{"compound": "amorphous solid Ti45Al30N25", "system": "melt-quenched, frozen ions", "method": "PBEsol + Kubo-Greenwood", "remark": "the same calculation in r2SCAN missed its lab check on glasses; a learned potential made the glass", "residual (temperature-independent) part of the resistivity [uOhm cm]": 211}
{"compound": "amorphous solid Ti72Al18C10", "system": "melt-quenched, frozen ions", "method": "PBEsol + Kubo-Greenwood", "remark": "the same calculation in r2SCAN missed its lab check on glasses; a learned potential made the glass", "residual (temperature-independent) part of the resistivity [uOhm cm]": 181}
{"compound": "amorphous Ta72Si18C10", "system": "melt-quenched, atoms at rest", "method": "PBEsol + Kubo-Greenwood", "remark": "the same calculation in r2SCAN missed its lab check on glasses; a learned potential made the glass", "residual (temperature-independent) part of the resistivity [uOhm cm]": 171}
{"compound": "hexagonal tungsten monocarbide (WC)", "space_group": "No. 187", "system": "ruthenium atoms randomly occupying tungsten lattice sites, 11.8 defects per 100 lattice sites, i.e. 24% of the W sublattice, static lattice, directionally averaged", "method": "PBEsol + Kubo-Greenwood", "electrical resistivity in the T → 0 limit [uOhm cm]": 167, "ρ_res/c (c = defect concentration) [μΩ cm per % of sites]": 14}
{"compound": "cubic scandium trialuminide (Al3Sc)", "space_group": "No. 221", "system": "rhodium atoms randomly occupying aluminum lattice sites, 2.9 defects per 100 lattice sites, i.e. 4% of the Al sublattice, static lattice, directionally averaged", "method": "LDA + Kubo-Greenwood on PBEsol geometries", "electrical resistivity in the T → 0 limit [uOhm cm]": 47.0, "ρ_res/c (c = defect concentration) [μΩ cm per % of sites]": 16}
{"compound": "orthorhombic nickel monosilicide (NiSi)", "space_group": "No. 62", "system": "rhodium atoms randomly occupying nickel lattice sites, 3.1 defects per 100 lattice sites, i.e. 6% of the Ni sublattice, static lattice, directionally averaged", "method": "PBEsol + Kubo-Greenwood", "remark": "the extrapolation to zero broadening is over 20% unsure", "electrical resistivity in the T → 0 limit [uOhm cm]": 10.5, "ρ_res/c (c = defect concentration) [μΩ cm per % of sites]": 3.4}
{"compound": "cubic iridium (Ir)", "space_group": "No. 225", "system": "indium atoms randomly occupying iridium lattice sites, concentration of 2.9 per 100 host sites, no thermal vibrations, isotropic average", "method": "LDA + Kubo-Greenwood on PBEsol geometries", "electrical resistivity in the T → 0 limit [uOhm cm]": 11.9, "ρ_res/c (c = defect concentration) [μΩ cm per % of sites]": 4.1}
{"compound": "cubic copper (Cu)", "space_group": "No. 225", "system": "germanium atoms randomly occupying copper lattice sites, concentration of 2.9 per 100 host sites, no thermal vibrations, isotropic average", "method": "r2SCAN + Kubo-Greenwood on PBEsol geometries", "electrical resistivity in the T → 0 limit [uOhm cm]": 7.6, "ρ_res/c (c = defect concentration) [μΩ cm per % of sites]": 2.6}
{"compound": "cubic elemental rhodium (Rh)", "space_group": "No. 225", "system": "copper atoms randomly occupying rhodium lattice sites, concentration of 2.9 per 100 host sites, no thermal vibrations, isotropic average", "method": "PBEsol + Kubo-Greenwood", "electrical resistivity in the T → 0 limit [uOhm cm]": 7.4, "ρ_res/c (c = defect concentration) [μΩ cm per % of sites]": 2.6}
{"compound": "cubic elemental tantalum (Ta)", "space_group": "No. 229", "system": "ruthenium atoms randomly occupying tantalum lattice sites, concentration of 3.0 per 100 host sites, no thermal vibrations, isotropic average", "method": "PBEsol + Kubo-Greenwood", "electrical resistivity in the T → 0 limit [uOhm cm]": 5.5, "ρ_res/c (c = defect concentration) [μΩ cm per % of sites]": 1.8}
{"compound": "cubic nickel monoaluminide (NiAl)", "space_group": "No. 221", "system": "hafnium atoms randomly occupying aluminum lattice sites, 2.8 defects per 100 lattice sites, i.e. 6% of the Al sublattice, static lattice, directionally averaged", "method": "PBEsol + Kubo-Greenwood", "electrical resistivity in the T → 0 limit [uOhm cm]": 20.4, "ρ_res/c (c = defect concentration) [μΩ cm per % of sites]": 7.2}
{"compound": "orthorhombic titanium disilicide (TiSi2)", "space_group": "No. 70", "system": "platinum atoms randomly occupying titanium lattice sites, 2.9 defects per 100 lattice sites, i.e. 9% of the Ti sublattice, static lattice, directionally averaged", "method": "r2SCAN + Kubo-Greenwood on PBEsol geometries", "electrical resistivity in the T → 0 limit [uOhm cm]": 123, "ρ_res/c (c = defect concentration) [μΩ cm per % of sites]": 43}
{"compound": "CuAl2", "space_group": "I4/mcm", "system": "randomly placed Ag atoms on Al sites, 2.9 per 100 lattice sites, or 4% of the Al sites, atoms at rest, averaged over directions", "method": "LDA + Kubo-Greenwood on PBEsol geometries", "electrical resistivity in the T → 0 limit [uOhm cm]": 8.2, "ρ_res/c (c = defect concentration) [μΩ cm per % of sites]": 2.9}
{"compound": "cubic intermetallic OsAl", "space_group": "No. 221", "system": "chemical (antisite) disorder, LRO parameter S = 0.00 (S = 1 ordered, S = 0 random), ferromagnetic starting moments, static lattice, direction-averaged, two-current model with spin channels in parallel", "method": "r2SCAN + Kubo-Greenwood on PBEsol geometries", "remark": "not checked against measurements; run without spin, though such a defect may be magnetic; the lattice partly rebuilt itself on relaxing; a cell changed shape, which a film might not allow; this functional tends to overestimate metals' moments; relaxed without spin", "electrical resistivity in the T → 0 limit [uOhm cm]": 203}
{"compound": "amorphous solid Cu2Al3", "system": "melt-quenched, frozen ions", "method": "PBEsol + Kubo-Greenwood", "remark": "the same calculation in r2SCAN missed its lab check on glasses; a learned potential made the glass", "residual (temperature-independent) part of the resistivity [uOhm cm]": 54.6}
{"compound": "cubic molybdenum (Mo)", "space_group": "No. 229", "system": "iodine atoms randomly occupying molybdenum lattice sites, concentration of 3.0 per 100 host sites, no thermal vibrations, isotropic average", "method": "LDA + Kubo-Greenwood on PBEsol geometries", "electrical resistivity in the T → 0 limit [uOhm cm]": 26.4, "ρ_res/c (c = defect concentration) [μΩ cm per % of sites]": 8.8}